DFT results

* perovskite-phase CaTiO3 with 1 aluminum and 1 niobium co-substituted for titanium in every 8 formula units, lowest-energy configuration found, zero stress, space group P-1, pseudocubic axes with a ≤ b ≤ c: DFT-PBEsol (remark: the same calculation in r2SCAN+rVV10 missed its lab check) polar soft-mode frequency ωSM along a 51 cm-1, soft-mode frequency (E ∥ b) 60 cm-1, frequency of the c-polarised soft phonon 51 cm-1, relative weight of the soft mode in the phonon part of the permittivity (E ∥ a) 0.26, relative weight of the soft mode in the phonon part of the permittivity (E ∥ b) 0.62, proportion of the ionic dielectric response along c arising from the soft phonon 0.72
* a (001) superlattice of rutile TiO2 and SnO2, 7 and 1 cation planes in turn, stress-free, space group Pmna, the ideal rutile cell's axes a ≤ b: DFT (LDA) (remark: the same calculation in r2SCAN+rVV10 missed its lab check; undoped rutile TiO2 comes out much too soft) polar soft-mode frequency ωSM along a 55 cm-1, soft-mode frequency (E ∥ b) 55 cm-1, frequency of the c-polarised soft phonon 83 cm-1, relative weight of the soft mode in the phonon part of the permittivity (E ∥ a) 0.37, relative weight of the soft mode in the phonon part of the permittivity (E ∥ b) 0.37, proportion of the ionic dielectric response along c arising from the soft phonon 0.16
* SrZrO3 crystallized in a perovskite lattice, epitaxial (001) film, -1% in-plane biaxial strain, P21/m symmetry, axes apc ≤ bpc: DFT (LDA) (remark: the same calculation in r2SCAN+rVV10 missed its lab check; r2SCAN+rVV10 missed a lab check of how strain shifts anatase's soft mode) polar soft-mode frequency ωSM along a 158 cm-1, soft-mode frequency (E ∥ b) 124 cm-1, frequency of the c-polarised soft phonon 158 cm-1, relative weight of the soft mode in the phonon part of the permittivity (E ∥ a) 0.16, relative weight of the soft mode in the phonon part of the permittivity (E ∥ b) 0.31, proportion of the ionic dielectric response along c arising from the soft phonon 0.13
* perovskite SrTiO3 with 1 Mg for Sr in 8 formula units, stress-free, space group Amm2, pseudocubic axes a ≤ b ≤ c: DFT-PBEsol (remark: the same calculation in r2SCAN+rVV10 missed its lab check; the cell is polar, so this may be a frozen ferroelectric's response; omits the quantum motion that keeps real SrTiO3 non-polar) polar soft-mode frequency ωSM along a 82 cm-1, soft-mode frequency (E ∥ b) 106 cm-1, frequency of the c-polarised soft phonon 106 cm-1, relative weight of the soft mode in the phonon part of the permittivity (E ∥ a) 0.44, relative weight of the soft mode in the phonon part of the permittivity (E ∥ b) 0.11, proportion of the ionic dielectric response along c arising from the soft phonon 0.11
* rutile TiO2 supercell (16 formula units) containing 1 oxygen vacancy and 2 Y substituting for Ti, minimum-energy configuration among those examined, no residual stress, sp. gr. P1, rutile parent-cell axes (a ≤ b): r2SCAN+rVV10 (remark: this method missed its lab check; the rutile cell is partly reconstructed; the rutile cell can't hold a distortion that may lower it; the cell is polar, so this may be a frozen ferroelectric's response; undoped rutile TiO2 comes out much too soft) polar soft-mode frequency ωSM along a 74 cm-1, soft-mode frequency (E ∥ b) 74 cm-1, frequency of the c-polarised soft phonon 60 cm-1, relative weight of the soft mode in the phonon part of the permittivity (E ∥ a) 0.09, relative weight of the soft mode in the phonon part of the permittivity (E ∥ b) 0.16, proportion of the ionic dielectric response along c arising from the soft phonon 0.40
* rutile TiO2, (100) film at -2% biaxial strain, space group Pnnm, the ideal rutile cell's axes: DFT (LDA) (remark: the same calculation in r2SCAN+rVV10 missed its lab check; r2SCAN+rVV10 missed a lab check of how strain shifts anatase's soft mode; undoped rutile TiO2 comes out much too soft) polar soft-mode frequency ωSM along a 135 cm-1, soft-mode frequency (E ∥ b) 162 cm-1, frequency of the c-polarised soft phonon 171 cm-1, relative weight of the soft mode in the phonon part of the permittivity (E ∥ a) 0.97, relative weight of the soft mode in the phonon part of the permittivity (E ∥ b) 0.95, proportion of the ionic dielectric response along c arising from the soft phonon 1
* TiO2 (anatase, 8 f.u.) with Ti partially replaced by 2 Ga and 2 Ta, space group C2/m, lowest-energy configuration sampled, fully relaxed at zero pressure, a ≤ b in the parent anatase frame: DFT-PBEsol (remark: the same calculation in r2SCAN+rVV10 missed its lab check) polar soft-mode frequency ωSM along a 131 cm-1, soft-mode frequency (E ∥ b) 183 cm-1, frequency of the c-polarised soft phonon 315 cm-1, relative weight of the soft mode in the phonon part of the permittivity (E ∥ a) 0.20, relative weight of the soft mode in the phonon part of the permittivity (E ∥ b) 0.10, proportion of the ionic dielectric response along c arising from the soft phonon 0.14
* a (001) superlattice of rutile TiO2 and HfO2, 5 and 1 cation planes in turn, stress-free, space group C2/m, the ideal rutile cell's axes a ≤ b: DFT-PBEsol (remark: the same calculation in r2SCAN+rVV10 missed its lab check; the rutile cell can't hold a distortion that may lower it; undoped rutile TiO2 comes out much too soft) polar soft-mode frequency ωSM along a 44 cm-1, soft-mode frequency (E ∥ b) 44 cm-1, frequency of the c-polarised soft phonon 36 cm-1, relative weight of the soft mode in the phonon part of the permittivity (E ∥ a) 0.41, relative weight of the soft mode in the phonon part of the permittivity (E ∥ b) 0.41, proportion of the ionic dielectric response along c arising from the soft phonon 0.90
* rutile TiO2 supercell (8 formula units) with 2 Y substituting for Ti and 2 F for O, minimum-energy configuration among those examined, no residual stress, sp. gr. P1, rutile parent-cell axes (a ≤ b): r2SCAN+rVV10 (remark: this method missed its lab check; the rutile cell is partly reconstructed; undoped rutile TiO2 comes out much too soft) polar soft-mode frequency ωSM along a 234 cm-1, soft-mode frequency (E ∥ b) 240 cm-1, frequency of the c-polarised soft phonon 93 cm-1, relative weight of the soft mode in the phonon part of the permittivity (E ∥ a) 0.11, relative weight of the soft mode in the phonon part of the permittivity (E ∥ b) 0.23, proportion of the ionic dielectric response along c arising from the soft phonon 0.30
* rocksalt MgO with 4 Mg replaced by Be in a supercell of 16 formula units, lowest arrangement found, stress-free, space group Pmn21, pseudocubic axes a ≤ b ≤ c: DFT-PBEsol (remark: the same calculation in r2SCAN+rVV10 missed its lab check) polar soft-mode frequency ωSM along a 340 cm-1, soft-mode frequency (E ∥ b) 340 cm-1, frequency of the c-polarised soft phonon 319 cm-1, relative weight of the soft mode in the phonon part of the permittivity (E ∥ a) 0.11, relative weight of the soft mode in the phonon part of the permittivity (E ∥ b) 0.11, proportion of the ionic dielectric response along c arising from the soft phonon 0.16
* rutile-structured TiO2 with Ti-site co-substitution of 2 Y and 1 W per 8-f.u. supercell, Imm2 symmetry, lowest in energy of the configurations tested, relaxed at zero stress, axes as in ideal rutile (a ≤ b): DFT-PBEsol (remark: the same calculation in r2SCAN+rVV10 missed its lab check; the cell is polar, so this may be a frozen ferroelectric's response; undoped rutile TiO2 comes out much too soft) polar soft-mode frequency ωSM along a 77 cm-1, soft-mode frequency (E ∥ b) 77 cm-1, frequency of the c-polarised soft phonon 61 cm-1, relative weight of the soft mode in the phonon part of the permittivity (E ∥ a) 0.21, relative weight of the soft mode in the phonon part of the permittivity (E ∥ b) 0.21, proportion of the ionic dielectric response along c arising from the soft phonon 0.30
* rutile TiO2 with 4 Ti replaced by Te in a supercell of 8 formula units, stress-free P1 structure, single quasirandom configuration, undistorted rutile axes chosen so that a ≤ b: DFT (LDA) (remark: the same calculation in r2SCAN+rVV10 missed its lab check; functionals give different forms of the rutile cell; the cell is polar, so this may be a frozen ferroelectric's response; undoped rutile TiO2 comes out much too soft) polar soft-mode frequency ωSM along a 207 cm-1, soft-mode frequency (E ∥ b) 248 cm-1, frequency of the c-polarised soft phonon 153 cm-1, relative weight of the soft mode in the phonon part of the permittivity (E ∥ a) 0.16, relative weight of the soft mode in the phonon part of the permittivity (E ∥ b) 0.14, proportion of the ionic dielectric response along c arising from the soft phonon 0.13
* rutile TiO2 with 3 Ti replaced by Te in a supercell of 8 formula units, stress-free C2 structure, single quasirandom configuration, undistorted rutile axes chosen so that a ≤ b: DFT-PBEsol (remark: the same calculation in r2SCAN+rVV10 missed its lab check; the cell is polar, so this may be a frozen ferroelectric's response; undoped rutile TiO2 comes out much too soft) polar soft-mode frequency ωSM along a 135 cm-1, soft-mode frequency (E ∥ b) 135 cm-1, frequency of the c-polarised soft phonon 160 cm-1, relative weight of the soft mode in the phonon part of the permittivity (E ∥ a) 0.32, relative weight of the soft mode in the phonon part of the permittivity (E ∥ b) 0.32, proportion of the ionic dielectric response along c arising from the soft phonon 0.37
* rutile TiO2 with 2 Al for Ti and 1 O vacancy in 16 formula units, lowest arrangement found, (110) film at 0% biaxial strain, space group Fmm2, the ideal rutile cell's axes a ≤ b: DFT (LDA) (remark: the same calculation in r2SCAN+rVV10 missed its lab check; functionals disagree on whether it's polar; for one orientation of the dopants; the cell is polar, so this may be a frozen ferroelectric's response; r2SCAN+rVV10 missed a lab check of how strain shifts anatase's soft mode; undoped rutile TiO2 comes out much too soft) polar soft-mode frequency ωSM along a 84 cm-1, soft-mode frequency (E ∥ b) 84 cm-1, frequency of the c-polarised soft phonon 56 cm-1, relative weight of the soft mode in the phonon part of the permittivity (E ∥ a) 0.38, relative weight of the soft mode in the phonon part of the permittivity (E ∥ b) 0.38, proportion of the ionic dielectric response along c arising from the soft phonon 0.71
* Hf-substituted perovskite SrTiO3 (1 Hf on Ti sites per 4 formula units), (001) layer biaxially strained by +2%, P1 space group, pseudocubic a axis no longer than b: DFT (LDA) (remark: the same calculation in r2SCAN+rVV10 missed its lab check; for one orientation of the dopants; the cell is polar, so this may be a frozen ferroelectric's response; r2SCAN+rVV10 missed a lab check of how strain shifts anatase's soft mode; omits the quantum motion that keeps real SrTiO3 non-polar) polar soft-mode frequency ωSM along a 137 cm-1, soft-mode frequency (E ∥ b) 54 cm-1, frequency of the c-polarised soft phonon 104 cm-1, relative weight of the soft mode in the phonon part of the permittivity (E ∥ a) 0.17, relative weight of the soft mode in the phonon part of the permittivity (E ∥ b) 0.23, proportion of the ionic dielectric response along c arising from the soft phonon 0.56
* perovskite SrTiO3, (110) film clamped to the lattice of BaSnO3, space group Cc, pseudocubic axes a ≤ b: DFT (LDA) (remark: the same calculation in r2SCAN+rVV10 missed its lab check; the cell is polar, so this may be a frozen ferroelectric's response; r2SCAN+rVV10 missed a lab check of how strain shifts anatase's soft mode; omits the quantum motion that keeps real SrTiO3 non-polar) polar soft-mode frequency ωSM along a 95 cm-1, soft-mode frequency (E ∥ b) 95 cm-1, frequency of the c-polarised soft phonon 95 cm-1, relative weight of the soft mode in the phonon part of the permittivity (E ∥ a) 0.27, relative weight of the soft mode in the phonon part of the permittivity (E ∥ b) 0.27, proportion of the ionic dielectric response along c arising from the soft phonon 0.39
* perovskite SrSnO3, (111) film at 0% biaxial strain, space group Pnma, pseudocubic axes a ≤ b ≤ c: r2SCAN+rVV10 (remark: this method missed its lab check; r2SCAN+rVV10 missed a lab check of how strain shifts anatase's soft mode) polar soft-mode frequency ωSM along a 149 cm-1, soft-mode frequency (E ∥ b) 151 cm-1, frequency of the c-polarised soft phonon 151 cm-1, relative weight of the soft mode in the phonon part of the permittivity (E ∥ a) 0.30, relative weight of the soft mode in the phonon part of the permittivity (E ∥ b) 0.15, proportion of the ionic dielectric response along c arising from the soft phonon 0.15
* rutile TiO2, (001)-oriented film at 50% of the full misfit strain on MoO2, I-4 symmetry, axes of the ideal rutile cell, a ≤ b: r2SCAN+rVV10 (remark: this method missed its lab check; r2SCAN+rVV10 missed a lab check of how strain shifts anatase's soft mode; undoped rutile TiO2 comes out much too soft) polar soft-mode frequency ωSM along a 113 cm-1, soft-mode frequency (E ∥ b) 113 cm-1, frequency of the c-polarised soft phonon 142 cm-1, relative weight of the soft mode in the phonon part of the permittivity (E ∥ a) 0.50, relative weight of the soft mode in the phonon part of the permittivity (E ∥ b) 0.50, proportion of the ionic dielectric response along c arising from the soft phonon 0.93
* rutile TiO2 with 1 Al for Ti and 1 Ta for Ti in 8 formula units, lowest arrangement found, (110) film at +2% biaxial strain, space group P1, the ideal rutile cell's axes a ≤ b: r2SCAN+rVV10 (remark: this method missed its lab check; for one orientation of the dopants; the cell is polar, so this may be a frozen ferroelectric's response; r2SCAN+rVV10 missed a lab check of how strain shifts anatase's soft mode; undoped rutile TiO2 comes out much too soft) polar soft-mode frequency ωSM along a 31 cm-1, soft-mode frequency (E ∥ b) 31 cm-1, frequency of the c-polarised soft phonon 31 cm-1, relative weight of the soft mode in the phonon part of the permittivity (E ∥ a) 0.39, relative weight of the soft mode in the phonon part of the permittivity (E ∥ b) 0.72, proportion of the ionic dielectric response along c arising from the soft phonon 0.12
* rutile TiO2, (001) film strained 25% of the way to the lattice of SnO2, space group I212121, the ideal rutile cell's axes a ≤ b: DFT-PBEsol (remark: the same calculation in r2SCAN+rVV10 missed its lab check; its symmetry isn't settled; r2SCAN+rVV10 missed a lab check of how strain shifts anatase's soft mode; undoped rutile TiO2 comes out much too soft) polar soft-mode frequency ωSM along a 97 cm-1, soft-mode frequency (E ∥ b) 97 cm-1, frequency of the c-polarised soft phonon 92 cm-1, relative weight of the soft mode in the phonon part of the permittivity (E ∥ a) 0.17, relative weight of the soft mode in the phonon part of the permittivity (E ∥ b) 0.17, proportion of the ionic dielectric response along c arising from the soft phonon 0.98
* coherent rutile TiO2/ZrO2 multilayer with periodic (100) stacking, repeat unit of 3 + 3 cation layers, cell fully relaxed in P2, parent rutile coordinate system: DFT (LDA) (remark: the same calculation in r2SCAN+rVV10 missed its lab check; the cell is polar, so this may be a frozen ferroelectric's response; undoped rutile TiO2 comes out much too soft) polar soft-mode frequency ωSM along a 164 cm-1, soft-mode frequency (E ∥ b) 186 cm-1, frequency of the c-polarised soft phonon 269 cm-1, relative weight of the soft mode in the phonon part of the permittivity (E ∥ a) 0.17, relative weight of the soft mode in the phonon part of the permittivity (E ∥ b) 0.61, proportion of the ionic dielectric response along c arising from the soft phonon 0.52
* BaZrO3 crystallized in a perovskite lattice, (001) film at +3% biaxial strain, space group Ima2, pseudocubic axes a ≤ b: DFT (LDA) (remark: the same calculation in r2SCAN+rVV10 missed its lab check; functionals disagree on how polar it is; the cell is polar, so this may be a frozen ferroelectric's response; its symmetry isn't settled; r2SCAN+rVV10 missed a lab check of how strain shifts anatase's soft mode) polar soft-mode frequency ωSM along a 46 cm-1, soft-mode frequency (E ∥ b) 46 cm-1, frequency of the c-polarised soft phonon 104 cm-1, relative weight of the soft mode in the phonon part of the permittivity (E ∥ a) 0.66, relative weight of the soft mode in the phonon part of the permittivity (E ∥ b) 0.66, proportion of the ionic dielectric response along c arising from the soft phonon 0.43
* rutile TiO2, (111) film strained 50% of the way to the lattice of RhO2, space group Imma, the ideal rutile cell's axes a ≤ b: DFT-PBEsol (remark: the same calculation in r2SCAN+rVV10 missed its lab check; r2SCAN+rVV10 missed a lab check of how strain shifts anatase's soft mode; undoped rutile TiO2 comes out much too soft) polar soft-mode frequency ωSM along a 86 cm-1, soft-mode frequency (E ∥ b) 86 cm-1, frequency of the c-polarised soft phonon 64 cm-1, relative weight of the soft mode in the phonon part of the permittivity (E ∥ a) 0.27, relative weight of the soft mode in the phonon part of the permittivity (E ∥ b) 0.27, proportion of the ionic dielectric response along c arising from the soft phonon 0.60
* perovskite KTaO3, (001) film at -1% biaxial strain, space group P4mm, pseudocubic axes a ≤ b: r2SCAN+rVV10 (remark: this method missed its lab check; functionals disagree on how polar it is; the cell is polar, so this may be a frozen ferroelectric's response; r2SCAN+rVV10 missed a lab check of how strain shifts anatase's soft mode; the soft mode is very sensitive to the pseudopotentials) polar soft-mode frequency ωSM along a 143 cm-1, soft-mode frequency (E ∥ b) 143 cm-1, frequency of the c-polarised soft phonon 104 cm-1, relative weight of the soft mode in the phonon part of the permittivity (E ∥ a) 0.79, relative weight of the soft mode in the phonon part of the permittivity (E ∥ b) 0.79, proportion of the ionic dielectric response along c arising from the soft phonon 0.93
* Ruddlesden-Popper Sr2TiO4 with 2 Al for Ti and 1 O vacancy in 4 formula units, lowest arrangement found, stress-free, space group Cmmm, the ideal Ruddlesden-Popper cell's axes a ≤ b: DFT (LDA) (remark: the same calculation in r2SCAN+rVV10 missed its lab check) polar soft-mode frequency ωSM along a 146 cm-1, soft-mode frequency (E ∥ b) 146 cm-1, frequency of the c-polarised soft phonon 245 cm-1, relative weight of the soft mode in the phonon part of the permittivity (E ∥ a) 0.57, relative weight of the soft mode in the phonon part of the permittivity (E ∥ b) 0.62, proportion of the ionic dielectric response along c arising from the soft phonon 0.51
* coherent rutile TiO2/GeO2 multilayer with periodic (001) stacking, 7/1 cation-plane stacking, stress-free, C2/m symmetry, parent rutile axes (a ≤ b): DFT-PBEsol (remark: the same calculation in r2SCAN+rVV10 missed its lab check; undoped rutile TiO2 comes out much too soft) polar soft-mode frequency ωSM along a 58 cm-1, soft-mode frequency (E ∥ b) 58 cm-1, frequency of the c-polarised soft phonon 93 cm-1, relative weight of the soft mode in the phonon part of the permittivity (E ∥ a) 0.41, relative weight of the soft mode in the phonon part of the permittivity (E ∥ b) 0.41, proportion of the ionic dielectric response along c arising from the soft phonon 0.63
* perovskite-phase SrTiO3 with In occupying 1 of the Ti sites and F occupying 1 of the O sites in 8 formula units, most stable configuration found, fully relaxed, P1 symmetry, pseudocubic a ≤ b ≤ c: r2SCAN+rVV10 (remark: this method missed its lab check; the cell is polar, so this may be a frozen ferroelectric's response; omits the quantum motion that keeps real SrTiO3 non-polar) polar soft-mode frequency ωSM along a 124 cm-1, soft-mode frequency (E ∥ b) 65 cm-1, frequency of the c-polarised soft phonon 127 cm-1, relative weight of the soft mode in the phonon part of the permittivity (E ∥ a) 0.19, relative weight of the soft mode in the phonon part of the permittivity (E ∥ b) 0.18, proportion of the ionic dielectric response along c arising from the soft phonon 0.10
* perovskite-phase CaTiO3 with La occupying 3 of the Ca sites and Al occupying 3 of the Ti sites in 8 formula units, one SQS realization, zero-stress geometry, s.g. P1, a ≤ b ≤ c in pseudocubic notation: r2SCAN+rVV10 (remark: this method missed its lab check; the perovskite cell's tilts and polarity may come from its cation order; the cell is polar, so this may be a frozen ferroelectric's response) polar soft-mode frequency ωSM along a 122 cm-1, soft-mode frequency (E ∥ b) 161 cm-1, frequency of the c-polarised soft phonon 148 cm-1, relative weight of the soft mode in the phonon part of the permittivity (E ∥ a) 0.16, relative weight of the soft mode in the phonon part of the permittivity (E ∥ b) 0.22, proportion of the ionic dielectric response along c arising from the soft phonon 0.08
* rutile TiO2 supercell (8 formula units) with 1 Al substituting for Ti and 1 F for O, lowest-energy arrangement considered, (101) film with in-plane lattice parameters fixed to those of IrO2, SG P1, axes as in ideal rutile: r2SCAN+rVV10 (remark: this method missed its lab check; for one orientation of the dopants; r2SCAN+rVV10 missed a lab check of how strain shifts anatase's soft mode; undoped rutile TiO2 comes out much too soft) polar soft-mode frequency ωSM along a 78 cm-1, soft-mode frequency (E ∥ b) 101 cm-1, frequency of the c-polarised soft phonon 122 cm-1, relative weight of the soft mode in the phonon part of the permittivity (E ∥ a) 0.11, relative weight of the soft mode in the phonon part of the permittivity (E ∥ b) 0.10, proportion of the ionic dielectric response along c arising from the soft phonon 0.61